Calculated properties

compound	symmetry	system	functional	remark	electron affinity [eV]
Ti6CSb2(111) surface	#225	4.8 Å thick film	HSE06	doubtful	3.94
Pb4CdS5(100) surface	#71	8.2 Å thick film	vdW-DF3-opt1	-	3.63
14H-PbI2	-	ultrathin sheet, 4-layer-thick film	LDA	-	4.25
Ba2CaMoO6(010) surface	#12	5.9 Å thick film	HSE12s+SOC	-	1.94
SrCuNiF6(100) surface	#5	8.1 Å thick film	r²SCAN	-	5.58
Pb2SnS3	Pmmn	(100) surface, 12.4 Å film	GGA-PBEsol	-	3.63
KLaS2	R-3m	(11-20) surface, 12.7 Å film	mBEEF	-	1.86
Pb3SnSe4	-	(110) film, about 12 Å thick ({100} on the underlying cubic axes), with Zn for the outermost Sn	HISS	-	3.37
TiS3	-	neutral Ti-on-S antisite (3-fold site) in a sheet, cell size N_atoms = 32	HSE12s	-	4.65
Ba2CuP2O8	-	thin film exposing the (001) face, slab thickness of about 13 Å	HISS	not the ground state	2.67
CrPS3Te	-	Co atom occupying a Cr lattice site in a sheet, substitution level 1/6	r²SCAN	-	5.11
TlF	-	thin film exposing the (010) face, thickness ~9 Å, In replacing the outermost Tl atoms	LDA	-	3.53
AgGaTe2(010) surface	#14	12.2 Å thick film	r²SCAN	-	3.94
Hg5Se2Te3	I-4m2	(100) surface, 9.0 Å film	PBEsol+D3(BJ)	-	4.19
ordered Rb0.5Li0.5Cl(100) surface	#63	8.2 Å thick film	LDA	-	2.25
ordered CdS0.75Te0.25(010) surface	#8	6.4 Å thick film	BLYP	-	3.55
VSnPtS6	#8	ultrathin sheet, 2-layer-thick film	HSE06+D3(BJ)	doubtful	6.27
Cu2HgSiSSe3(010) surface	#8	12.0 Å thick film	r²SCAN	-	4.80
BaZn2Sb2	P-3m1	(11-20) surface, 4.5 Å film	HSE06	-	2.49
tetragonal KBH4(100) surface	-	7.0 Å thick film	PBEsol+D3(BJ)	-	0.71
ordered SnS1.2Se0.8	#12	ultrathin sheet, 1 layer thick	LDA	-	5.45
Sc4BBrCl4	C2/m	(010) surface, 3.6 Å film	r2SCAN+SOC	-	2.63
Pb2RuBiO6(001) surface	#14	8.3 Å thick film	r2SCAN+rVV10	not the ground state	3.97
USb2O6	#12	ultrathin sheet, 1 layer thick	HISS	-	2.79